First-principles data

| Compound | Symmetry | Method | Result |
|---|---|---|---|
| Y12Co6Al | Im-3, no. 204 | DFT (r2SCAN) | mean spins by Hirshfeld partitioning (Co) 0.90 μB |
| Hf2FeRu | P4/mmm, no. 123 | DFT (r2SCAN) | mean spins by Hirshfeld partitioning (Fe) 1.11 μB |